First-principles data

Calculations on a neutral interstitial oxygen atom ($\mathrm{O_{i}}$) in InCrHf$_{2}$ (space group No. 123) (32-atom cell) with r²SCAN yield a mean density of states in a window of roughly ±0.4 eV centred on E$_{F}$ of 0.601 states/eV per atom.
Calculations on a neutral zirconium-site vacancy ($\mathrm{V_{Zr}}$) (site 2 of 2) in Pd$_{12}$Zr$_{3}$Mg (space group No. 123) (32-atom cell, from the pure elements) with PET-OMat-S (machine-learned potential) yield a defect formation enthalpy ΔH$_{f}$ of 4.7 eV.
Calculations on V$_{5}$Te$_{4}$ (space group No. 87) with GGA-PBEsol yield a mean atomic volume of 20 Å³ per atom.
With HSEsol, we obtain for the Sn$_{2}$Ni$_{3}$Sb(110) surface (space group No. 63) (17.7 Å film) a computed bandgap of 0.0 eV.